Simulation summary

- Mn3Rh (I4/mmm): r2SCAN E_f -0.32 eV per atom
- RaV2F6 (P63/mmc), transition: Néel: r²SCAN+U fit to orders paramagnetic Curie temperature θp by total-energy mapping of magnetic orders -812 K, magnon bandwidth from energy mapping 89 meV, spin-wave velocity vsw from exchange constants fitted to different magnetic orders 31.8 km s⁻¹